With HSEsol, we obtain for Ba₂TiSnO₆ (No. 99) ((001) in-plane biaxial strain of -0.5%) a calculated smallest direct gap of 4.343 eV.